{"formula": "MgMnVO4", "sg": "Imma, No. 74", "xc": "r2SCAN+U", "ΔHf [eV atom⁻¹]": -2.55}
{"formula": "VWCr2", "sg": "Fm-3m, No. 225", "xc": "r2SCAN", "ΔHf [eV atom⁻¹]": 0.05}
{"formula": "BaHfAl", "sg": "Pmmn, No. 59", "xc": "r2SCAN", "ΔHf [eV atom⁻¹]": -0.24}
{"formula": "La3NiO4", "sg": "R-3m, No. 166", "xc": "r2SCAN", "ΔHf [eV atom⁻¹]": -3.06}
{"formula": "Re5Tc4Ge", "sg": "Amm2, No. 38", "xc": "r2SCAN", "ΔHf [eV atom⁻¹]": -0.01}
{"formula": "AlMoO3", "sg": "P2_1/m, No. 11", "xc": "r2SCAN+U", "ΔHf [eV atom⁻¹]": -2.57}
{"formula": "BiRhRuO6", "sg": "P2_1/c, No. 14", "case": "spin-paired calculation", "xc": "r2SCAN+rVV10", "ΔHf [eV atom⁻¹]": -1.11}
{"formula": "LaOsSi", "sg": "P4/nmm, No. 129", "xc": "r2SCAN+rVV10", "ΔHf [eV atom⁻¹]": -0.69}
{"formula": "K4FeTe3", "sg": "P2_1/m, No. 11", "xc": "HSE06", "ΔHf [eV atom⁻¹]": -0.99}
{"formula": "AlMo4N5", "sg": "I4/mmm, No. 139", "xc": "r2SCAN", "ΔHf [eV atom⁻¹]": -0.49}
{"formula": "Fe2W2O9", "sg": "Cmc2_1, No. 36", "xc": "r2SCAN+U", "ΔHf [eV atom⁻¹]": -1.93}
{"formula": "BeGa2SiN4", "sg": "Pna2_1, No. 33", "xc": "r2SCAN", "ΔHf [eV atom⁻¹]": -1.00}
{"formula": "Na2MgIn7", "sg": "P-4m2, No. 115", "xc": "r2SCAN", "ΔHf [eV atom⁻¹]": -0.16}
{"formula": "Ni2GeTe5", "sg": "P2_1/m, No. 11", "xc": "r2SCAN+rVV10", "ΔHf [eV atom⁻¹]": -0.16}
{"formula": "GeW2O7", "sg": "P2_1, No. 4", "xc": "r2SCAN+U+rVV10", "ΔHf [eV atom⁻¹]": -2.02}
{"formula": "FeGeS2", "sg": "C222, No. 21", "xc": "r2SCAN+rVV10", "ΔHf [eV atom⁻¹]": -0.40}